DFT results

[SCAN] tetragonal RhAl₂In (I4̄m2, No. 119): V/N = 15.8 A^3/atom
[PBEsol] monoclinic Cu₂CdSiTe₃Se (Cm, No. 8): Voigt–Reuss–Hill shear modulus = 23.52 GPa, Young's modulus E in the Hill approximation = 62.28 GPa, νH = 0.324, speed of sound (longitudinal, polycrystalline) = 3.928 km s⁻¹, speed of sound (shear waves, polycrystal) = 2.004 km s⁻¹
[N12] SrPdBr6 (R-3): V/N = 30.4 A^3/atom
[r²SCAN+D3(BJ)] tetragonal Cs₂MgCl₄ (I4/mmm, No. 139): heat of formation = -2.34 eV/atom
[HSE06+D3(BJ)] monoclinic VSeCl (C2/m, No. 12) (remark: doubtful: the run may have ended in a false, metastable or unconverged electronic or spin state): D(E) averaged from about 0.2 eV below to about 0.2 eV above EF = 0.128 states/eV per atom, electron spin polarization in an energy window around EF = -0.34 %, largest atomic spin magnetic moment = 0.620 Bohr magnetons
[PET-MAD-S 1.6 (machine-learned potential)] rock salt scandium monosulfide, -2.25% strain applied along the [001] axis (remark: without LO-TO splitting): highest-frequency Γ mode without LO–TO splitting = 373 cm-1
[HSE06] ScInAlGaN4 (Cm): Al–neighbour distance averaged over the 6 closest atoms = 2.114 Å, Ga–neighbour distance averaged over the 6 closest atoms = 2.182 Å
[PBEsol] Nb2GeC MAX phase (P63/mmc): D(E) averaged from about 0.2 eV below to about 0.2 eV above EF = 0.386 states/eV per atom
[HSE12s] monoclinic Sn₂Ge₃C (Cm, No. 8): D(E) averaged from about 0.2 eV below to about 0.2 eV above EF = 0.020 states/eV per atom
[r²SCAN+rVV10] rhombohedral Ta₂V₃Cu (R3̄m, No. 166): V/N = 14.4 A^3/atom
[BEEF-vdW] tetragonal ZrWCoSi₂ (I4̄m2, No. 119): speed of sound (shear waves, polycrystal) = 2.568 km s⁻¹, Debye temperature derived from elastic moduli = 346.3 K
[RS-DDH] RbNaCdSe2 (I-4m2): calculated lowest direct bandgap = 2.295 eV